Calculated properties

crystal & space group & theory & ν_H & aggregate compressional wave velocity V_P [km s⁻¹] & transverse wave speed c_T in a polycrystalline solid [km s⁻¹] & θ_D from elastic constants [K] \\
\hline
Tl2WCl6 & Fm-3m & DFT-PBEsol & 0.316 & 2.460 & 1.276 & 145.3 \\